Relaxed structures from a DFT study of one Kr atom in amorphous MgAl2O4

They can include metastable forms, forms that only their symmetry keeps from distorting, and reference structures, such as a clean host or a free molecule. Many lattices were held, and may come from another functional. Learned potentials proposed many of the starting structures, and made any amorphous part.

A cell of the film with one added Kr (30 Al, 1 Kr, 15 Mg and 60 O atoms), relaxed in r2SCAN+rVV10:
106
Lattice="10.4518 0.0204 -0.0402 0.0217 10.2673 0.183 -0.0397 0.1806 10.4863" pbc="T T T"
O 6.942 3.299 0.145
O 2.369 0.302 0.198
O 1.314 7.849 0.38
Al 6.45 5.026 0.456
O 3.938 7.99 0.525
Mg 5.026 9.585 0.451
Mg 9.783 6.431 0.619
O 8.527 8.109 0.639
Al 0.897 9.525 0.7
Al 8.317 9.965 0.705
Al 8.565 2.963 0.789
O 6.464 6.741 0.972
Kr 0.609 2.204 1.164
Mg 5.449 2.554 1.238
O 3.501 2.905 1.336
O 9.233 4.542 1.295
O 8.43 1.282 1.506
Al 2.527 4.368 1.511
Al 3.069 1.193 1.628
Al 2.629 7.577 1.615
O 4.685 0.625 1.724
O 6.693 9.466 1.677
O 3.25 5.934 1.982
O 5.867 4.53 2.139
Al 6.986 7.797 2.274
O 0.211 9.334 2.325
O 0.169 6.367 2.423
Al 4.864 5.851 2.752
Al 6.002 0.317 2.878
Al 10.132 4.705 2.936
O 6.34 2.131 3.04
O 1.552 4.109 3.029
O 2.613 8.61 3.03
O 2.188 1.102 3.126
Al 10.061 7.849 3.117
O 9.435 3.024 3.342
O 5.484 7.401 3.301
Al 8.582 1.392 3.441
O 8.34 7.629 3.373
Al 5.803 3.589 3.937
Al 1.289 9.783 3.869
O 4.308 4.695 4.024
O 7.502 10.214 4.019
O 10.174 0.65 4.167
Mg 0.811 2.323 4.168
Mg 4.122 8.536 4.301
Al 2.63 4.481 4.44
O 4.993 10.254 4.511
O 0.416 8.279 4.649
O 10.104 4.991 4.717
Mg 3.495 1.274 4.756
O 6.988 4.574 4.763
Mg 7.786 8.522 4.994
O 8.121 1.875 5.266
O 2.443 2.972 5.346
Mg 8.723 3.73 5.276
Mg 6.401 0.996 5.384
O 5.091 2.518 5.372
O 2.187 10.127 5.43
O 2.186 5.806 5.481
Al 9.53 0.998 5.889
O 0.152 2.371 6.125
Al 0.554 5.512 6.113
Al 6.699 5.601 6.145
O 6.735 7.336 6.125
O 3.925 8.152 6.269
Al 0.011 8.362 6.331
O 9.035 9.421 6.313
Mg 3.595 6.317 6.706
O 9.956 6.784 6.715
O 5.117 5.057 6.847
Al 4.909 3.3 6.947
Al 2.699 9.306 6.853
Al 1.624 2.875 7.008
O 8.09 4.995 7.151
Mg 5.605 8.485 7.229
O 6.516 10.238 7.299
O 1.038 4.49 7.5
O 1.244 8.606 7.548
O 3.451 0.139 7.713
O 9.161 0.932 7.662
O 6.262 2.652 7.875
O 3.407 3.007 7.925
Al 8.163 9.765 7.984
Al 8.814 6.409 8.086
Al 6.09 1.051 8.549
O 8.245 8.081 8.464
O 1.314 1.88 8.573
O 3.14 6.59 8.602
Mg 7.535 3.882 8.706
Al 3.036 1.244 8.984
Al 10.083 1.524 8.965
Mg 1.345 7.286 9.034
Mg 3.275 4.629 9.154
O 10.157 6.241 9.245
O 5.693 8.07 9.15
Mg 0.292 4.396 9.329
O 7.363 0.193 9.459
O 9.272 3.036 9.527
O 7.573 5.835 9.545
O 4.738 1.17 9.65
Al 4.411 7.032 9.788
Al 7.266 7.6 9.922
O 4.846 5.327 10.088
O 9.96 10.455 10.298
O 1.812 4.754 10.427

A cell of the film with one added Kr (30 Al, 1 Kr, 15 Mg and 60 O atoms), relaxed in r2SCAN+rVV10:
106
Lattice="10.4518 0.0204 -0.0402 0.0217 10.2673 0.183 -0.0397 0.1806 10.4863" pbc="T T T"
O 7.085 3.368 0.318
O 2.219 0.429 0.423
Mg 5.116 9.537 0.385
Al 6.547 5.085 0.527
Mg 9.981 6.699 0.522
O 1.279 7.871 0.504
O 8.666 8.198 0.63
O 3.966 7.981 0.66
Al 0.846 9.584 0.716
Al 8.308 10.003 0.668
Al 8.722 2.942 1.009
O 9.486 4.669 1.036
O 6.571 6.796 1.011
Mg 5.497 2.71 1.364
O 8.41 1.189 1.504
O 3.528 2.934 1.521
Al 2.487 4.323 1.534
O 4.765 0.732 1.576
Al 3.093 1.229 1.746
Al 2.611 7.609 1.711
O 6.671 9.434 1.712
O 3.145 5.916 2.025
O 5.897 4.609 2.208
O 0.139 9.406 2.323
O 0.098 6.435 2.437
Al 6.782 7.805 2.402
Al 10.126 4.706 2.743
Al 6.018 0.371 2.838
O 9.343 3.019 2.801
Al 4.757 5.823 2.785
Al 9.803 7.947 2.872
O 1.458 4.047 2.978
O 6.37 2.185 3.103
O 2.542 8.603 3.166
O 2.221 1.014 3.259
O 5.321 7.378 3.336
Al 8.574 1.419 3.38
O 8.182 7.653 3.391
Al 1.183 9.777 3.843
Al 5.825 3.668 4
O 4.274 4.671 4.03
O 10.121 0.732 4.061
Mg 0.889 2.312 4.112
O 7.499 10.267 4.077
Al 2.59 4.484 4.396
Mg 4.133 8.577 4.378
O 4.964 10.33 4.427
O 9.963 4.939 4.513
O 0.162 8.036 4.487
O 6.951 4.746 4.784
Mg 3.654 1.36 4.909
Al 0.318 6.333 5.141
Mg 7.957 8.562 5.09
O 8.258 2.069 5.194
O 2.532 2.969 5.208
O 2.049 5.907 5.221
Mg 6.496 1.09 5.336
O 5.237 2.632 5.45
Mg 8.594 3.975 5.467
O 1.436 9.796 5.656
Al 9.609 1.09 5.875
O 0.453 2.191 6.12
O 6.756 7.48 6.135
Al 6.625 5.764 6.171
Al 0.171 8.557 6.221
O 9.673 6.984 6.399
O 3.956 8.393 6.358
O 9.157 9.585 6.376
O 3.159 0.851 6.825
O 5.052 5.286 6.816
Mg 3.226 6.58 6.76
Al 2.078 2.305 6.906
Al 4.916 3.519 6.965
Al 2.576 9.374 6.99
O 1.497 7.805 7.08
O 8.043 5.066 7.177
Mg 5.657 8.528 7.302
O 6.539 10.344 7.266
Kr 0.749 4.586 7.414
O 9.101 1.168 7.68
O 3.349 3.381 7.742
Al 8.866 6.565 7.963
Al 8.187 9.918 8.007
O 6.155 2.799 8.056
Al 6.013 1.111 8.5
O 8.235 8.205 8.465
O 1.407 1.836 8.612
O 3.184 6.56 8.748
Mg 7.577 3.935 8.831
O 2.252 9.433 8.768
Al 10.158 1.603 8.981
Mg 1.515 7.58 9.027
Al 2.753 0.731 9.097
O 10.235 6.435 9.143
Mg 3.345 4.631 9.231
O 4.51 0.78 9.31
O 5.715 8.119 9.254
O 7.282 0.268 9.476
O 7.632 5.89 9.569
O 9.387 3.008 9.724
Mg 0.038 4.581 9.92
Al 4.448 7.036 9.883
Al 7.34 7.639 9.957
O 9.932 0.236 10.074
O 4.915 5.328 10.207
O 1.825 4.607 10.444

A cell of the film with one added Kr (30 Al, 1 Kr, 15 Mg and 60 O atoms), relaxed in r2SCAN+rVV10:
106
Lattice="10.4518 0.0204 -0.0402 0.0217 10.2673 0.183 -0.0397 0.1806 10.4863" pbc="T T T"
O 7.157 3.319 0.238
O 2.185 0.477 0.275
O 1.766 5.407 0.255
O 1.055 7.946 0.275
Al 6.547 4.993 0.515
Mg 9.863 6.617 0.53
O 8.472 8.179 0.648
Mg 4.789 9.387 0.557
O 3.611 7.697 0.654
Al 0.837 9.623 0.722
Al 8.181 10.056 0.668
O 6.511 6.704 1.037
Mg 5.489 2.474 1.09
Al 8.796 3.045 1.062
Al 2.547 4.105 1.281
O 9.272 4.858 1.28
Al 2.124 6.819 1.289
O 8.497 1.214 1.53
Al 2.984 1.233 1.707
O 6.633 9.47 1.706
O 4.426 0.3 1.895
O 3.672 2.858 1.872
O 5.933 4.5 2.187
O 3.213 5.676 2.268
Al 7.13 7.815 2.268
O 0.514 6.563 2.398
O 0.453 9.397 2.45
O 1.418 4.031 2.805
Al 10.194 4.825 2.814
Al 4.932 5.838 2.787
Al 5.889 0.242 2.921
O 9.338 3.056 2.941
O 6.373 2.03 2.968
O 2.007 1.132 3.16
Al 10.225 7.948 3.162
O 5.694 7.346 3.33
Al 8.393 1.436 3.399
O 8.524 7.669 3.355
Kr 2.964 8.306 3.528
Al 5.828 3.583 3.865
Mg 0.702 2.53 4.02
Al 2.677 4.629 4.138
Al 1.036 10.123 4.136
O 7.438 10.141 4.111
O 10.016 0.832 4.234
O 4.445 4.802 4.184
O 10.083 5.062 4.594
O 4.954 10.265 4.629
Mg 3.449 1.404 4.687
O 7.021 4.579 4.735
O 0.361 8.502 4.771
Mg 5.206 8.36 4.921
O 2.354 3.126 5.146
Mg 8.148 8.57 5.071
O 8.027 2.001 5.199
O 5.09 2.549 5.289
O 2.159 5.899 5.325
Mg 6.358 1.013 5.441
Mg 8.724 3.844 5.366
O 2.12 10.364 5.678
Al 9.431 1.222 5.974
O 0.007 2.644 6.017
Al 0.554 5.588 6.035
O 6.712 7.427 5.97
Al 6.694 5.634 6.075
Al 0.155 8.52 6.519
O 9.182 9.62 6.539
O 4.103 8.27 6.553
Mg 3.541 6.372 6.67
O 9.948 6.92 6.664
Al 4.915 3.38 6.835
Al 1.602 2.98 6.86
O 5.154 5.155 6.855
Al 2.917 9.55 7.05
O 8.085 5.043 7.116
O 6.466 10.246 7.313
O 1.05 4.6 7.46
Mg 5.86 8.382 7.53
O 1.476 8.648 7.641
O 3.369 3.1 7.685
O 8.971 1.291 7.761
O 6.129 2.643 7.894
O 3.767 0.365 8.005
Al 8.782 6.446 8.083
Al 8.088 9.986 8.109
O 1.276 1.761 8.272
O 8.014 8.15 8.406
Al 5.659 1.02 8.54
O 3.189 6.484 8.593
Mg 7.571 3.776 8.746
Al 10.143 1.618 9.023
Mg 1.401 7.237 9.029
Mg 3.412 4.548 9.057
Al 2.908 1.695 9.206
O 10.139 6.267 9.169
O 5.55 8.135 9.434
O 7.155 0.257 9.472
Mg 0.56 4.464 9.488
O 7.512 5.882 9.488
O 9.622 3.091 9.867
Al 4.334 6.915 9.892
O 4.663 1.524 9.97
Al 7.208 7.607 9.985
O 9.857 0.219 10.085
O 2.334 3.304 10.147
O 4.863 5.238 10.204

A cell of the film with one added Kr (30 Al, 1 Kr, 15 Mg and 60 O atoms), relaxed in r2SCAN+rVV10:
106
Lattice="10.4518 0.0204 -0.0402 0.0217 10.2673 0.183 -0.0397 0.1806 10.4863" pbc="T T T"
O 9.912 0.385 -0.01
O 2.152 0.374 0.279
O 7.046 3.49 0.341
Mg 5.103 9.567 0.373
Al 8.078 0.054 0.54
O 3.922 8.011 0.54
Al 6.532 5.166 0.575
Mg 0.146 6.047 0.655
O 1.197 7.838 0.705
Mg 5.605 2.261 0.927
Al 8.658 2.95 0.86
O 6.95 6.896 0.943
Al 0.757 9.604 0.905
O 3.497 2.898 1.06
O 9.75 4.261 1.229
Al 2.538 4.329 1.505
Al 3.017 1.23 1.596
O 4.621 0.556 1.652
O 8.449 1.39 1.73
Al 2.659 7.627 1.67
O 6.743 9.463 1.765
O 3.161 5.935 2.047
O 6.021 4.825 2.277
Al 6.84 7.806 2.412
O 0.079 6.241 2.547
O 0.025 9.366 2.454
Al 4.745 5.85 2.835
Al 5.977 0.367 2.889
O 6.166 2.164 2.889
O 1.601 3.975 2.99
Al 10.223 4.547 2.971
O 2.567 8.68 3.032
O 2.079 1.164 3.059
Al 10.008 7.783 3.077
O 5.294 7.454 3.236
O 8.296 7.672 3.325
O 9.484 2.956 3.455
Al 8.688 1.333 3.562
Al 5.844 3.605 3.819
Al 1.248 9.76 3.874
O 4.282 4.551 3.955
O 7.486 10.267 4.099
Mg 0.807 2.28 4.238
Mg 4.049 8.663 4.342
O 10.232 0.61 4.356
Al 2.629 4.385 4.417
O 5.002 10.318 4.508
O 0.357 8.207 4.588
Mg 3.504 1.309 4.715
O 7.05 4.461 4.73
O 10.214 4.84 4.754
Mg 7.938 8.57 4.991
O 2.36 9.984 5.289
O 8.157 1.829 5.396
O 5.097 2.497 5.387
O 2.396 2.924 5.369
Mg 8.748 3.692 5.384
O 2.275 5.768 5.384
Mg 6.407 0.981 5.483
O 6.77 7.268 5.808
Al 0.643 5.54 6.036
Al 6.732 5.554 6.033
Al 9.547 0.974 6.079
Al 0.081 8.214 6.254
O 4.193 8.253 6.348
O 0.174 2.328 6.355
O 9.186 9.384 6.432
O 5.132 5.122 6.729
Mg 3.619 6.41 6.656
O 9.928 6.688 6.708
Al 2.777 9.21 6.771
Al 4.858 3.382 6.889
O 1.655 7.877 6.973
Al 1.667 2.956 7.097
O 8.061 4.862 7.102
Mg 5.92 8.297 7.231
O 1.1 4.646 7.527
O 6.579 10.23 7.54
O 2.553 0.198 7.708
O 9.07 0.871 7.87
O 3.365 3.132 7.879
O 6.111 2.76 7.953
Al 8.75 6.23 8.048
O 7.935 7.817 8.051
Al 8.225 9.581 8.131
Mg 1.35 6.547 8.488
Al 5.976 1.164 8.612
O 3.246 6.417 8.59
Mg 7.455 3.886 8.8
O 1.203 2.24 8.854
Kr 0.33 8.972 8.914
Al 2.717 1.164 9.099
Al 10.002 1.621 9.099
O 10.076 6.093 9.24
O 5.604 8.097 9.171
Mg 3.422 4.53 9.332
O 4.427 0.947 9.402
Mg 0.305 4.184 9.401
O 7.461 5.814 9.442
O 9.168 3.074 9.565
Al 7.234 7.61 9.743
Al 4.35 7.052 9.793
O 8.079 9.178 9.981
O 6.809 1.144 10.13
O 4.868 5.442 10.318
O 1.756 4.944 10.47

A cell of the film with one added Kr (30 Al, 1 Kr, 15 Mg and 60 O atoms), relaxed in r2SCAN+rVV10:
106
Lattice="10.4518 0.0204 -0.0402 0.0217 10.2673 0.183 -0.0397 0.1806 10.4863" pbc="T T T"
O 2.246 0.358 0.129
O 1.406 7.861 0.28
O 7.162 3.619 0.358
O 4.055 8.003 0.405
Al 7.949 0.162 0.488
Al 6.453 5.226 0.47
Kr 9.147 7.65 0.516
Mg 5.154 9.606 0.466
Mg 0.381 5.751 0.679
O 6.565 7.022 0.767
Al 0.851 9.559 0.76
Al 8.738 3.005 0.851
Mg 5.671 2.497 1.09
O 3.646 2.821 1.201
O 9.767 4.295 1.342
Al 2.746 7.621 1.486
Al 3.016 1.169 1.556
Al 2.677 4.239 1.561
O 8.587 1.415 1.665
O 4.589 0.46 1.787
O 6.803 9.487 1.782
O 3.231 5.934 1.938
O 5.977 4.852 2.198
Al 6.817 7.796 2.338
O 0.126 9.186 2.33
O 0.324 6.247 2.554
O 1.828 1.106 2.793
Al 4.763 5.906 2.832
O 2.566 8.648 2.857
Al 5.957 0.383 2.956
O 6.196 2.197 2.996
Al 10.34 4.567 3.043
O 1.701 3.987 3.05
Al 10.07 7.697 3.151
O 5.314 7.51 3.266
O 8.295 7.592 3.29
Al 8.713 1.379 3.51
O 9.559 2.991 3.51
Al 1.2 9.768 3.716
Al 5.842 3.644 3.946
O 4.326 4.655 4.007
O 7.497 10.322 4.065
O 10.174 0.539 4.234
Mg 0.884 2.183 4.193
Mg 3.894 8.743 4.283
Al 2.684 4.418 4.494
O 0.404 8.206 4.66
O 5.054 10.28 4.659
O 7.049 4.585 4.776
O 10.258 4.939 4.813
Mg 7.804 8.576 4.896
Mg 3.632 1.299 5.081
O 2.341 10.042 5.077
O 2.506 2.906 5.341
Mg 8.773 3.759 5.327
O 8.208 1.895 5.363
Mg 6.493 1.069 5.483
O 5.182 2.574 5.473
O 2.332 5.792 5.501
O 6.715 7.348 5.942
Al 9.544 0.915 5.974
O 0.311 2.104 6.219
Al 0.747 5.421 6.189
Al 6.756 5.615 6.159
O 3.796 8.293 6.332
Al 10.417 8.308 6.278
O 9.005 9.362 6.288
Mg 3.692 6.389 6.747
Al 2.541 9.49 6.702
O 5.184 5.081 6.88
O 10.233 6.7 6.886
Mg 5.591 8.583 6.942
Al 1.779 2.639 7.028
Al 4.983 3.329 7.066
O 8.169 4.923 7.124
O 2.817 0.819 7.17
O 6.564 10.254 7.354
O 1.212 4.316 7.463
O 1.153 8.818 7.507
O 9.117 0.795 7.782
O 6.276 2.624 8.003
Al 8.161 9.592 7.956
O 3.502 3.021 8.081
Al 8.925 6.208 8.152
O 8.35 7.875 8.251
O 2.981 6.514 8.581
Al 6.123 0.998 8.707
O 5.526 7.76 8.664
O 1.239 2.057 8.786
Mg 7.535 3.868 8.827
Mg 1.218 7.316 8.834
Al 2.926 1.254 8.931
Al 10.056 1.476 9.045
O 4.499 0.536 9.191
Mg 0.456 4.061 9.242
Mg 3.236 4.615 9.204
O 10.276 5.954 9.263
O 7.495 5.856 9.414
Al 7.051 7.647 9.509
O 9.282 2.972 9.591
Al 4.318 7.011 9.64
O 7.333 9.552 9.675
O 4.81 5.369 10.129
O 9.806 0.251 10.276
O 6.624 1.405 10.364
O 1.792 4.671 10.558

A cell of the film (30 Al, 15 Mg and 60 O atoms), relaxed in r2SCAN+rVV10:
105
Lattice="10.4518 0.0204 -0.0402 0.0217 10.2673 0.183 -0.0397 0.1806 10.4863" pbc="T T T"
O 7.092 3.376 0.346
O 2.22 0.459 0.392
Mg 5.105 9.56 0.38
Al 6.553 5.089 0.546
Mg 9.989 6.625 0.453
O 1.286 7.867 0.482
O 8.681 8.183 0.607
O 3.974 7.997 0.66
Al 0.864 9.585 0.705
Al 8.314 9.994 0.665
Al 8.741 2.932 1.001
O 9.571 4.604 0.99
O 6.562 6.804 1.001
Mg 5.503 2.724 1.39
O 8.409 1.187 1.508
Al 2.505 4.337 1.543
O 4.766 0.744 1.567
O 3.543 2.947 1.562
Al 3.089 1.242 1.73
Al 2.614 7.611 1.703
O 6.672 9.439 1.697
O 3.168 5.928 2.033
O 5.901 4.622 2.236
O 0.16 9.391 2.332
O 0.113 6.417 2.362
Al 6.802 7.812 2.388
Al 10.142 4.713 2.722
Al 6.007 0.373 2.833
O 9.367 3.011 2.807
Al 4.763 5.83 2.822
Al 9.85 7.906 2.873
O 1.473 4.071 2.985
O 6.37 2.185 3.123
O 2.199 1.011 3.23
O 2.555 8.594 3.174
O 5.347 7.389 3.346
Al 8.552 1.425 3.389
O 8.21 7.659 3.369
Al 1.192 9.787 3.835
Mg 0.84 2.353 4.047
Al 5.834 3.664 4.034
O 10.124 0.764 4.087
O 4.271 4.684 4.075
O 7.481 10.258 4.063
Al 2.585 4.447 4.435
Mg 4.146 8.582 4.38
O 4.945 10.345 4.429
O 9.947 4.965 4.481
O 0.213 7.965 4.495
O 6.992 4.693 4.827
Mg 3.614 1.342 4.95
Mg 7.931 8.561 5.061
O 8.227 2.045 5.2
O 2.464 2.899 5.17
Al 0.332 6.269 5.236
Mg 6.477 1.086 5.331
O 2.021 5.778 5.383
O 5.196 2.625 5.473
Mg 8.692 3.927 5.527
O 1.396 9.849 5.67
Al 9.619 1.123 5.88
O 6.76 7.465 6.125
O 0.282 2.478 6.172
Al 6.67 5.742 6.187
Al 0.153 8.543 6.202
O 9.14 9.568 6.328
O 9.689 6.949 6.428
O 3.93 8.432 6.366
O 5.091 5.301 6.847
Mg 3.219 6.574 6.787
O 3.051 0.926 6.908
Al 1.963 2.441 6.901
Al 4.877 3.544 6.971
Al 2.53 9.398 7.004
O 1.498 7.823 7.064
O 8.074 5.032 7.206
Mg 5.647 8.505 7.29
O 6.538 10.325 7.256
O 3.232 3.545 7.648
O 9.144 1.09 7.668
Al 8.921 6.498 7.977
Al 8.194 9.868 7.974
O 6.097 2.801 8.08
Al 6.015 1.095 8.492
O 8.298 8.163 8.464
O 1.365 1.948 8.623
Mg 7.564 3.925 8.849
O 3.213 6.61 8.76
O 2.151 9.479 8.768
Al 2.731 0.781 9.013
Al 10.139 1.59 8.982
Mg 1.522 7.574 9.009
O 10.343 6.282 9.053
Mg 3.344 4.686 9.213
O 5.744 8.115 9.24
O 4.495 0.766 9.274
O 7.292 0.256 9.459
O 7.69 5.887 9.605
O 9.336 2.989 9.678
Mg 0.12 4.468 9.827
Al 4.482 7.048 9.901
Al 7.363 7.636 9.949
O 9.934 0.248 10.099
O 4.935 5.33 10.198
O 1.869 4.595 10.443

A cell of the film (30 Al, 15 Mg and 60 O atoms), relaxed in r2SCAN+rVV10:
105
Lattice="10.4518 0.0204 -0.0402 0.0217 10.2673 0.183 -0.0397 0.1806 10.4863" pbc="T T T"
O 2.217 0.356 0.182
O 7.036 3.456 0.295
O 1.271 7.839 0.346
Mg 5.156 9.549 0.372
Al 6.512 5.137 0.526
O 3.968 7.994 0.524
Mg 0.079 5.904 0.649
Al 8.139 10.275 0.697
Al 8.655 2.958 0.833
Al 0.814 9.55 0.761
O 6.924 6.866 0.918
Mg 5.602 2.319 1.015
O 3.53 2.857 1.105
O 9.573 4.343 1.34
Al 2.547 4.272 1.54
O 4.657 0.545 1.637
Al 3.028 1.177 1.558
Al 2.64 7.577 1.567
O 8.527 1.376 1.681
O 6.788 9.433 1.765
O 3.178 5.909 1.986
O 5.953 4.765 2.217
O 0.102 9.227 2.336
Al 6.865 7.771 2.397
O 0.236 6.272 2.507
Al 4.746 5.858 2.816
Al 5.985 0.336 2.895
O 6.197 2.15 2.94
O 2.555 8.632 2.932
O 2.059 1.127 2.995
O 1.611 3.987 3.038
Al 10.24 4.574 3.011
Al 10.05 7.738 3.128
O 5.315 7.451 3.239
O 8.323 7.616 3.341
Al 8.696 1.34 3.533
O 9.52 2.961 3.494
Al 1.239 9.738 3.788
Al 5.823 3.605 3.861
O 4.286 4.611 3.993
O 7.494 10.266 4.082
Mg 0.835 2.235 4.224
O 10.212 0.553 4.262
Mg 3.948 8.669 4.37
Al 2.635 4.436 4.47
O 5.011 10.283 4.531
O 0.41 8.206 4.637
O 7.027 4.508 4.736
Mg 3.529 1.304 4.757
O 10.203 4.925 4.772
Mg 7.852 8.549 4.977
O 2.368 9.935 5.183
O 2.462 2.928 5.345
Mg 8.749 3.709 5.34
O 8.174 1.836 5.386
O 5.12 2.518 5.413
Mg 6.434 0.996 5.477
O 2.286 5.837 5.46
O 6.634 7.299 5.837
Al 9.544 0.919 6.028
Al 0.68 5.459 6.131
Al 6.714 5.578 6.071
O 0.243 2.19 6.256
Al 0.043 8.297 6.31
O 9.083 9.364 6.364
O 3.964 8.334 6.513
O 5.134 5.111 6.815
Mg 3.633 6.407 6.751
O 10.104 6.715 6.771
Al 2.639 9.493 6.822
Al 4.886 3.359 6.962
Al 1.749 2.699 7.051
O 8.109 4.899 7.077
Mg 5.805 8.397 7.209
O 2.645 0.83 7.31
O 1.144 4.402 7.436
O 1.248 8.682 7.524
O 6.636 10.209 7.518
O 9.186 0.778 7.843
O 6.19 2.706 7.938
O 3.444 3.114 8.035
Al 8.852 6.226 8.044
O 8.019 7.773 8.029
Al 8.284 9.53 8.112
Al 6.03 1.111 8.598
O 3.073 6.55 8.636
Mg 7.504 3.872 8.778
O 1.222 2.221 8.872
Mg 1.282 7.3 8.929
Al 2.836 1.329 9.007
Al 10.06 1.58 9.08
O 5.644 8.036 9.114
O 4.454 0.716 9.249
Mg 0.401 4.187 9.22
O 10.179 6.117 9.216
Mg 3.272 4.639 9.289
O 7.543 5.777 9.449
O 9.24 3.06 9.575
Al 7.27 7.562 9.704
Al 4.359 7.057 9.753
O 8.116 9.124 9.955
O 6.812 1.088 10.138
O 4.863 5.427 10.197
O 9.91 0.43 10.363
O 1.687 4.831 10.548

A cell of the film with one added Kr (30 Al, 1 Kr, 15 Mg and 60 O atoms), relaxed in r2SCAN+rVV10:
106
Lattice="10.5598 -0.0863 -0.0807 -0.0863 10.4013 -0.0627 -0.0807 -0.0627 10.5396" pbc="T T T"
O 9.004 1.08 -0.023
O 5.9 5.767 0.029
Al 0.286 9.251 -0.02
O 10.476 3.278 0.432
O 1.901 8.71 0.508
Mg 2.79 0.108 0.72
Al 8.954 4.087 0.874
O 0.593 6.104 0.905
O 7.477 3.145 1.004
O 2.69 2.271 1.151
Al 1.892 7.204 1.322
O 5.665 8.698 1.357
O 10.131 9.569 1.484
Al 9.526 0.767 1.617
Mg 5.348 6.765 1.627
Kr 8.336 7.278 1.616
Al 1.092 2.899 1.692
O 3.398 6.391 1.759
O 5.574 1.382 2.391
Al 5.344 10.037 2.432
Al 7.045 2.288 2.454
O 9.359 4.631 2.493
O 3.519 10.192 2.482
O 0.258 1.693 2.599
O 1.66 4.3 2.593
Al 0.303 5.592 2.642
O 8.156 0.884 2.745
Mg 3.845 2.108 2.899
Al 3.253 5.036 2.856
O 4.623 3.994 2.956
O 1.051 7.343 2.99
Mg 10.404 8.884 3.293
O 5.983 6.408 3.472
O 7.169 3.416 3.816
O 6.235 9.541 3.876
Al 5.947 4.668 3.955
Al 2.986 9.619 4.075
O 8.574 8.529 4.162
Al 7.941 10.278 4.194
Mg 8.964 4.286 4.411
Al 7.098 7.514 4.436
O 1.292 9.908 4.381
O 2.936 5.443 4.548
O 0.425 5.488 4.519
Mg 0.588 1.413 4.554
O 2.561 2.456 4.566
Al 1.812 6.866 4.561
O 3.259 7.977 4.56
O 9.549 0.39 5.075
Al 1.603 4.078 5.119
O 8.053 6.077 5.136
O 4.159 0.233 5.15
O 0.006 3.171 5.387
Mg 4.542 6.764 5.492
O 5.653 4.939 5.689
O 6.056 8.013 5.824
Al 5.626 9.783 5.761
O 7.201 0.486 5.86
Al 3.33 1.613 5.993
Mg 9.596 7.036 6.002
O 1.044 7.412 6.035
Mg 0.959 9.444 6.338
O 8.143 3.75 6.416
Mg 6.699 2.352 6.591
O 2.304 4.06 6.748
Al 7.268 5.339 6.667
Al 8.905 0.073 6.756
O 1.951 0.864 6.841
O 9.64 8.84 6.847
Al 9.722 3.072 6.88
O 4.639 2.342 6.976
Mg 4.276 4.385 7.075
O 3.708 6.437 7.275
Al 2.078 7.107 7.466
O 5.019 10.104 7.457
O 9.601 1.478 7.591
O 8.361 6.51 7.688
O 2.238 8.832 7.795
O 10.416 3.883 8.245
O 6.219 5.058 8.177
O 7.958 9.897 8.176
Al 8.6 8.251 8.344
Al 1.616 4.331 8.362
Al 3.813 9.222 8.373
O 6.847 2.027 8.531
O 1.214 6.091 8.511
Al 1.949 0.837 8.585
Al 5.161 1.208 8.763
O 1.856 2.536 9.066
Mg 4.365 6.125 9.232
O 3.493 0.345 9.345
Al 7.651 0.715 9.398
Mg 10.313 2.063 9.398
O 3.118 4.622 9.449
Al 7.172 6.066 9.375
Mg 10.198 5.946 9.528
O 7.188 7.827 9.487
O 9.891 7.961 9.505
O 4.448 8.073 9.481
O 0.837 0.299 9.826
O 4.779 2.54 9.894
Mg 6.348 3.648 9.926
O 6.108 0.093 10.015
O 8.461 5.075 10.07
Al 3.181 3.025 10.161
Al 5.898 8.769 10.185
